Computed values

* MgAg6Al (No. 187), neutral Ag vacancy (VAg) (site 2 of 2), supercell size: 24 atoms, reference: pure elements: PET-OMat-S (machine-learned potential) ΔEf 0.77 eV
* ScCoTiSi2 (No. 12), neutral Si vacancy (VSi) (3-fold site), supercell size: 30 atoms, reference: pure elements: PET-OMat-S (machine-learned potential) ΔEf 3.10 eV
* NiAu2In (No. 123), neutral Ni-on-In antisite defect (NiIn), supercell size: 32 atoms, reference: pure elements: r²SCAN+rVV10 ΔEf 0.92 eV
* Ni3CuAl2 (No. 65), neutral Ni vacancy (VNi) (next to 4 Al, 4 Cu and 4 Ni), supercell size: 36 atoms, reference: pure elements: HSE06 hybrid DFT (remark: doubtful: it includes the strain energy of another functional's geometry) ΔEf 1.29 eV
* Pb3Sn3Se2Te4 (No. 8), neutral Pb-on-Te antisite defect (PbTe) (site 2 of 4), supercell size: 36 atoms, reference: pure elements: r²SCAN+rVV10 (remark: doubtful) ΔEf 1.78 eV
* CaMgIn (No. 62), neutral Mg vacancy (VMg), supercell size: 24 atoms, reference: pure elements: SevenNet-l3i5 (machine-learned potential) ΔEf 0.97 eV
* NbMo3S2Se6 (P3m1), neutral S vacancy (site 1 of 2), 36-atom cell, from the pure elements: PET-MAD-S 1.6 (machine-learned potential) (remark: doubtful: it includes the strain energy of another functional's geometry) ΔEf 3.18 eV
* RbKAgP (No. 11), neutral Rb-on-Ag antisite defect (RbAg), supercell size: 32 atoms, reference: pure elements: MACE-MPA-0+D3(BJ) (machine-learned potential) ΔEf 1.67 eV
* MnCu4ZnAl2 (No. 123), neutral Cu vacancy (VCu), supercell size: 32 atoms, reference: pure elements: optB88-vdW (remark: doubtful: it includes the strain energy of another functional's geometry) ΔEf 0.69 eV
* Sc3PdAg3O8 (No. 12), neutral Sc vacancy (VSc) (site 2 of 2), supercell size: 30 atoms, reference: pure elements: DFT-LDA (remark: doubtful: it includes the strain energy of another functional's geometry) ΔEf 13.00 eV
* La2PdZn (No. 11), neutral Pd vacancy (VPd), supercell size: 32 atoms, reference: pure elements: HSE06 hybrid DFT (remark: doubtful: it includes the strain energy of another functional's geometry) ΔEf 2.51 eV
* BiSb5Se2Te7 (No. 156), neutral Te-on-Sb antisite defect (TeSb) (site 4 of 5), supercell size: 45 atoms, reference: pure elements: rVV10 ΔEf 0.94 eV
* InGa3Al2As6 (Pm), neutral As-on-Ga antisite (site 1 of 3), 48-atom cell, from the pure elements: HSE06 hybrid DFT ΔEf 2.30 eV
* Cd2Hg4Se3Te3 (No. 8), neutral Se-on-Te antisite defect (SeTe) (next to 1 Cd and 3 Hg), supercell size: 36 atoms, reference: pure elements: rMS-RPBEl (remark: doubtful: it includes the strain energy of another functional's geometry) ΔEf -0.01 eV
* In5Al2As4Sb3 (Cm), neutral Sb vacancy (next to 1 Al and 3 In), 28-atom cell, from the pure elements: HSE06 hybrid DFT (remark: doubtful: it includes the strain energy of another functional's geometry) ΔEf 2.81 eV
* BSe, neutral B vacancy in a sheet, 36-atom cell, B-rich: WC (remark: doubtful: it includes the strain energy of another functional's geometry) ΔEf 1.86 eV